Simulation summary

MnSi/Si(111) by r²SCAN -> specific interfacial energy 1.18 J/m2
Pd$_{2}$Si/InGaAs$_{2}$(001) by r²SCAN -> specific interfacial energy 0.969 J/m2
Er/Si(100) by r²SCAN -> specific interfacial energy -1.82 J/m2
ZrSi$_{2}$/BP(001) by r²SCAN -> specific interfacial energy 0.788 J/m2
NiGe/AlGaAs$_{2}$(110) by r²SCAN -> specific interfacial energy 1.19 J/m2
YAs/InAlAs$_{2}$(110) by r²SCAN -> specific interfacial energy 0.608 J/m2
PtGa$_{2}$/AlAs(001) by r²SCAN -> specific interfacial energy 0.991 J/m2
Li/CdS(0001) by r²SCAN -> specific interfacial energy -4.39 J/m2
GdSi on AlAs(001) by r²SCAN -> specific interfacial energy 0.0807 J/m2
Zr$_{5}$Ge$_{3}$/Si(111) by r²SCAN -> specific interfacial energy 0.301 J/m2
TiGe2 on ZnTe(001) by r²SCAN -> specific interfacial energy 0.981 J/m2
ScSi on GaSb(001) by r²SCAN -> specific interfacial energy -0.194 J/m2
SrSi on Ge(110) by r²SCAN -> specific interfacial energy 0.0763 J/m2
Gd5Si3 on Ge(001) by r²SCAN -> specific interfacial energy -0.509 J/m2
NbSi$_{2}$/InAs(100) by r²SCAN -> specific interfacial energy 1.26 J/m2
NiGe/InP(110) by r²SCAN -> specific interfacial energy 0.866 J/m2